Co2Si2U [I4/mmm]; r²SCAN; elastic shear modulus 96.3 GPa; elastic modulus 239 GPa; Poisson's ratio σ 0.24; crystallographic density Dx 9.26 g/cm3; bulk modulus 154 GPa; universal elastic anisotropy (AU) 0.04
Sr3Au4Zn2 [C2/m]; r²SCAN; elastic shear modulus 21.6 GPa; elastic modulus 57.4 GPa; Poisson's ratio σ 0.33; crystallographic density Dx 8.89 g/cm3; bulk modulus 54.1 GPa; universal elastic anisotropy (AU) 0.34
CaMnO8S2 [P-3m1]; r2SCAN+U; elastic shear modulus 29.8 GPa; elastic modulus 79.6 GPa; Poisson's ratio σ 0.33; crystallographic density Dx 3.05 g/cm3; bulk modulus 78.1 GPa; universal elastic anisotropy (AU) 1.7
C8H8Br2CoN4 [I4122]; r2SCAN+rVV10; elastic shear modulus 10.6 GPa; elastic modulus 27.5 GPa; Poisson's ratio σ 0.29; crystallographic density Dx 2.30 g/cm3; bulk modulus 19.4 GPa; universal elastic anisotropy (AU) 0.73
MgPd2As [Pnma]; r²SCAN; elastic shear modulus 35.9 GPa; elastic modulus 97.6 GPa; Poisson's ratio σ 0.36; crystallographic density Dx 7.78 g/cm3; bulk modulus 112 GPa; universal elastic anisotropy (AU) 0.81
Ba5PSb2 [C2/c]; r2SCAN+rVV10; elastic shear modulus 12.7 GPa; elastic modulus 33.0 GPa; Poisson's ratio σ 0.30; crystallographic density Dx 4.70 g/cm3; bulk modulus 26.7 GPa; universal elastic anisotropy (AU) 1.1
CoCsF3 [C2/m]; r2SCAN+U; elastic shear modulus 22.0 GPa; elastic modulus 57.2 GPa; Poisson's ratio σ 0.30; crystallographic density Dx 4.96 g/cm3; bulk modulus 47.6 GPa; universal elastic anisotropy (AU) 0.17
KHgI3·H2O [Pna21]; r2SCAN+rVV10; elastic shear modulus 5.4 GPa; elastic modulus 14.1 GPa; Poisson's ratio σ 0.32; crystallographic density Dx 4.71 g/cm3; bulk modulus 12.9 GPa; universal elastic anisotropy (AU) 0.31